{"compound": "In2PSb", "space_group": "P3m1, #156", "system": "neutral interstitial Sb (Sb_i), 36 atoms per supercell, pure elements as reference", "method": "r2SCAN", "remark": "doubtful", "formation energy E_f [eV]": 2.4}